DFT results

Cs4F5Tl (space group I4) / HSE06+BSE / electron–hole binding energy of the lowest direct excitonic state: 1.476 eV / energy of the first bright exciton: 4.520 eV / n(589 nm) with excitonic effects: 1.749
SrSnP2O8 (space group C2/m) / HSE06+BSE / electron–hole binding energy of the lowest direct excitonic state: 1.067 eV / n(589 nm) with excitonic effects: 1.743
GaNbO4 (space group Cmcm), on the lattice of LuNbO4 / HSE06+BSE / electron–hole binding energy of the lowest direct excitonic state: 0.736 eV / n(589 nm) with excitonic effects: 2.063
LiAgPb2Cl6 (space group R3) / HSE06+BSE / electron–hole binding energy of the lowest direct excitonic state: 0.994 eV / energy of the first bright exciton: 3.742 eV / n(589 nm) with excitonic effects: 2.158